Calculated properties

BaSrBeAs₂ (Cmc2₁) was studied in DFT (PBEsol), where its min. optical phonon freq. at Γ (imag. as negative) equals 48.30 cm^-1.

SrMg4InPd2 (Immm) was studied in DFT (PBEsol), where its ΔHf equals -0.44 eV/atom.